1. triclinic InAlGa2P2Sb2 [P1]: PET-OMAD-S (machine-learned potential) G_VRH 31.16 GPa, VRH-averaged elastic modulus E 79.68 GPa, highest Γ-point phonon frequency of the simulation cell 403.1 cm^-1, ΔE_mix vs. C2 InGa3P2Sb2 and C2 InAl3P2Sb2 1.293 meV atom⁻¹, Hill-averaged Poisson ratio 0.279, hardness (Vickers, empirical estimate) 4.705 GPa
2. tetragonal Y4Rh3Pd [P4/mmm], neutral vacancy on the rhodium sublattice (site 1 of 3), 32-atom cell: r2SCAN density of electronic states g(E) within roughly 0.4 eV on either side of the Fermi level 0.487 states/eV per atom
3. rhombohedral Zr2IrCo [R-3m], neutral vacancy on the zirconium sublattice, 32-atom cell: r2SCAN+rVV10 density of electronic states g(E) within roughly 0.4 eV on either side of the Fermi level 0.509 states/eV per atom, spin polarization near the Fermi level 1.77 %, total magnetization of the cell 0.211 Bohr magnetons, maximum site-projected spin moment 1.679 Bohr magnetons
4. SrLaO [P-1], neutral La vacancy (site 1 of 2), 36-atom cell, from the pure elements: PBEsol energy of formation 2.39 eV
5. Zr2ZnGa3 [R-3m], neutral O interstitial, 24-atom cell, from the pure elements: r2SCAN energy of formation -1.83 eV
6. (110) tetragonal Sc4AgCu surface [P4/mmm], 4.6 Å film: r2SCAN+D3(BJ) net magnetization 0.00 μB per atom
7. tetragonal Cd2GeSiP4 [I-4]: r2SCAN+rVV10 atomic volume 21.7 A^3/atom
8. orthorhombic Ag2Cu3 [Fmmm]: EAM (force field) atomic volume 14.4 A^3/atom
9. cubic TiFeCuAl [F-43m], neutral copper antisite on the iron site, 32-atom cell: r2SCAN density of electronic states g(E) within roughly 0.4 eV on either side of the Fermi level 0.721 states/eV per atom
10. Zr2B [R3m], (11-20) surface, 4.8 Å film: r2SCAN (remark: doubtful: the cells may differ in a second way, such as a distortion that only some of them made, so their differences needn't come from the stated change) vacuum work function 3.22 eV
11. orthorhombic perovskite calcium titanium oxide, scandium-on-titanium substitution, 1 in 8: PET-OMat-S (machine-learned potential) substitution energy 0.97 eV
12. (010) orthorhombic Sc4HfN5 surface [Immm], 6.7 Å film: GAM density of electronic states g(E) within roughly 0.2 eV on either side of the Fermi level 0.181 states/eV per atom